According to HSE, H-containing N_Si complex near the SiO<sub>2</sub>/Si(001) interface (model no. 2) (in the silicon, 3.1 Å away from interface 1) (remark: one site in one model; not checked against measurements) has a binding energy (positive = bound) relative to interstitial H located 7.0 Å into the Si, with the Fermi level at the Si valence band maximum of 1.52 eV, an energy released on capture of an interstitial H atom from 7.0 Å inside the Si with the Fermi level midway between the VBM and CBM of Si of 2.27 eV and a BE vs. interstitial H at depth 7.0 Å in Si (E<sub>F</sub> at Si CB edge, positive = bound) of 1.88 eV.